Calculated properties

compound & case & functional & closest bonding distance of adsorbate W to surface Rh [Å] & closest bonding distance of adsorbate F to surface Rh [Å] & maximum adsorption-induced W–F bond length change [Å] \\
\hline
WF6(ads) on clean Rh(111) & 1.01 intact molecules per nm² & r²SCAN+rVV10 & 2.35 & 2.07 & 0.236 \\